Simulation summary

According to HSE06 with spin-orbit coupling where it matters, over all directions, kesterite Ag2ZnSnTe4 has a mean electron effective mass of 0.10 m_e. According to DFT-r2SCAN, Fe2Rh5Si (space group Pbam) has a largest atomic moment of 3.41 μB, a magnetisation of 1.08 T, a size of the spin polarisation at Fermi level of 11 % and a lead of parallel spins over the best other order of 66 meV per magnetic atom.